Simulation summary

When cubic Ti2PdAu [Fm-3m] (constrained to the Sc2PdAu lattice) is calculated with DFT-LDA, the magnetic moment is 0.00 μB per atom.
We ran optB88-vdW on L12 MnNi3 [Pm-3m] (uniaxial strain ε = -2% along [110]) and found that its magnetic moment is 1.17 μB per atom. As measured, unstrained MnNi3 (Cu3Au type (L1_2), Pm-3m) has a saturation moment per atom of 1.02 μB.
When monoclinic TiV2SnS8 [P2/m] is calculated with r2SCAN+rVV10, the magnetic moment is 0.17 μB per atom.
When tetragonal Pd3FeAg2 [P4/mmm] is calculated with HSE12 (remark: doubtful: it relaxed to a cell whose proportions differ from the given one's by over 8%), the magnetic moment is 0.69 μB per atom.
We ran AM05 on tetragonal RuNiCu [P4mm] and found that its magnetic moment is 0.08 μB per atom.
When cubic CrMn2Ni [Fm-3m] is calculated with DFT-LDA (remark: doubtful), the magnetic moment is 0.93 μB per atom.
We ran PBEsol+SOC on double perovskite LiLa2RuO6 (remark: not the ground state) and found that its magnetic moment is 0.30 μB per atom.
We ran HSE06 hybrid DFT on tetragonal CoNi2In3 [P4/mmm] and found that its magnetic moment is 0.28 μB per atom.
We ran HSE06 hybrid DFT on paramontroseite VO2 (+2% (001) biaxial strain, out-of-plane dimension fixed) and found that its magnetic moment is 0.33 μB per atom.
When tetragonal Ti4WCo5 [P4/mmm] is calculated with r2SCAN meta-GGA (remark: doubtful), the magnetic moment is 0.51 μB per atom.
When cubic FeGaPb [F-43m] is calculated with r2SCAN-L (remark: not the ground state), the magnetic moment is 0.71 μB per atom.
When trigonal HfVTi2S8 [P3m1] is calculated with rVV10, the magnetic moment is 0.08 μB per atom.
When cubic CoNi7 [Fm-3m] (constrained to the CoIr7 lattice) is calculated with DFT-LDA, the magnetic moment is 0.82 μB per atom.
We ran DFT (PBEsol) on Cr2InGaO6 [Pm] (on the lattice of Mo2InGaO6) and found that its magnetic moment is 0.58 μB per atom.
When tetragonal TiVRu2Si4 [P4/mmm] (constrained to the TiVNi2Si4 lattice) is calculated with LDA (VWN), the magnetic moment is 0.06 μB per atom.
We ran HSE06+D3 on monoclinic VSeBr [P2_1/m] and found that its magnetic moment is 0.67 μB per atom.
We ran mBEEF on rhombohedral Mo2TiTe6 [R-3] (constrained to the Hf2TiTe6 lattice) and found that its magnetic moment is 0.46 μB per atom.
We ran optB88-vdW on orthorhombic VWO5 [Amm2] (constrained to the RuWO5 lattice) and found that its magnetic moment is 0.13 μB per atom.
We ran r2SCAN+SOC on tetragonal VRh2Sn [I4/mmm] and found that its magnetic moment is 0.47 μB per atom.
We ran DFT (PBEsol) on β-ErH2 [Fm-3m] (-2% (110) biaxial strain) and found that its magnetic moment is 0.85 μB per atom.
When monoclinic ReWCr10 [C2/m] is calculated with DFT (PBEsol) (remark: doubtful: it relaxed to a cell whose proportions differ from the given one's by over 8%), the magnetic moment is 0.01 μB per atom.
When LiSrCuClF5 [P1] is calculated with DFT (PBEsol), the magnetic moment is 0.22 μB per atom.
When trigonal VWS2Te2 [P3m1] is calculated with r2SCAN+rVV10+SOC, the magnetic moment is 0.17 μB per atom.
We ran HISS on Ba2OsBiO6 [R-3] (at 1.5 GPa) (remark: not the ground state) and found that its magnetic moment is 0.30 μB per atom.